Simulation summary

MnC2N2S2 (C2/m), spins up-up-down by B3PW91 → net magnetic moment μ 0.24 Bohr magnetons per atom